Computed values

r2SCAN meta-GGA gives cubic LiTcO₄ [Fd3̄m] a volume per atom of 13.4 Å³ per atom.